compound & space group & case & theory & remark & surface energy [J/m2] \\
\hline
Mg6VO8 & Fm-3m & (210) facet & DFT-r2SCAN & - & 1.65 \\
MnGaSi & I4/mmm & (001) facet, non-spin-polarized & DFT-r2SCAN & - & 1.04 \\
ThNi5P2 & Immm & (110) surface, no spin & DFT-PBEsol & - & 1.73 \\
BiMo2O7(O3) & P2_1/m & (100) facet & r²SCAN+rVV10 & - & 0.29 \\
perovskite potassium magnesium fluoride & - & (310) facet & DFT-r2SCAN & - & 0.80 \\
Y2Hf2N3 & C2/m & (31-1) facet & DFT-r2SCAN & - & 1.32 \\
In2Te2S & R3m & (0001) facet & r²SCAN+rVV10 & may be polar & 0.18 \\
Tl2BiSbTe4 & P2/m & (10-1) facet & r²SCAN+rVV10 & - & 0.34 \\
Mn2RuAl3 & Pmma & (010) facet & DFT-r2SCAN & - & 1.71 \\
C16H12N2ClF & P-1 & (01-1) facet & r²SCAN+rVV10 & - & 0.12 \\
LaAl & Cmcm & (111) facet & DFT-r2SCAN & - & 1.05 \\
Sc3SiN2 & P6_3/mmc & (20-21) facet & DFT-r2SCAN & - & 1.53 \\
wurtzite magnesium telluride & P6_3mc & (21-30) facet & DFT-r2SCAN & - & 0.36 \\
alpha-cesium monoantimonide & - & (011) facet & DFT-r2SCAN & - & 0.14 \\
V3Cr2Ga & P-3m1 & (10-12) facet, non-spin-polarized & DFT-PBEsol & - & 3.05 \\
ringwoodite (magnesium orthosilicate) & - & (110) facet & DFT-r2SCAN & - & 1.94 \\